## 4H-SiC (space group P6_3mc, no. 186), S-O pair (S_C–O_C), 4H polytype, charge +1, spin 1/2, on the hexagonal site of C and the hexagonal site of C, about C1 symmetry, nucleus: Si with 1 O at 1.81 Å and 3 C at 1.84 to 1.87 Å, with the most spin
HSE06 results
remark: probably depends on the cell's size; sensitive to the k-mesh; rough, as it's sensitive to the k-mesh; the isotropic part lacks core polarization
²⁹Si Fermi contact term: -16.2 MHz
silicon-29 dipolar hyperfine coupling constant (A∥ − A_iso)/2: -11.2 MHz

## diamond cubic Si (space group Fd-3m, no. 227), Se-Bi pair (Se_Si–Bi_Si), charge 0, spin 1/2, about C3v symmetry, nucleus: Si with 4 Si at 2.36 Å, 4.45 Å from the atom with the most spin, mean of 3 alike
HSE06 results
remark: probably depends on the cell's size; the isotropic part lacks core polarization
²⁹Si Fermi contact term: -13.4 MHz
silicon-29 dipolar hyperfine coupling constant (A∥ − A_iso)/2: 0.10 MHz